Calculations on Cs3SbS3 (space group P213, #198) with r²SCAN+rVV10 yield a ⟨q_Bader⟩(Cs) of 0.80 e, a ⟨q_Bader⟩(Sb) of 1.02 e and a ⟨q_Bader⟩(S) of -1.14 e.
Calculations on RbGe3P3 (space group Pmc21, #26) with r²SCAN+rVV10 yield an atomic volume of 26 Å^3/atom.
Calculations on lanthanum monotelluride (LaTe) (space group P63/mmc, #194) with r²SCAN+rVV10 yield an ε″ (interband, 0.5 eV) of 10, an ε″ (interband, 0.75 eV) of 43, an ε″ (interband, 1 eV) of 18, an ε″ (interband, 1.25 eV) of 15, an ε″ (interband, 1.5 eV) of 13 and an ε″ (interband, 2 eV) of 4.0.
Calculations on Sc6BiO12 (space group R-3, #148) with r²SCAN yield a Bi 6s projected DOS at the Fermi level (states/eV per Bi atom) of 0.004, a Bi 6p projected DOS at the Fermi level (states/eV per Bi atom) of 0.008, a Sc 3d projected DOS at the Fermi level (states/eV per Sc atom) of 0.031 and an O 2p projected DOS at the Fermi level (states/eV per O atom) of 0.58.